First-principles data

| Formula | System | Functional | Remark | Mean ICOHP of the intact back bonds to Si before the modification (surface C bonded to 1 H of the added atoms) [eV] | Mean ICOHP of the intact back bonds to Si after the modification (surface C bonded to 1 H of the added atoms) [eV] |
|---|---|---|---|---|---|
| 4H-SiC(0001), with one H on each top Si atom, after adsorbing 8.1 H per nm² | 0.98 nm^2 surface supercell | r2SCAN+rVV10 | a rebuilt layer, which a real surface needn't reach; from a provisional projection; on the hexagonally stacked one of this polytype's two terraces | -7.08 | -7.29 |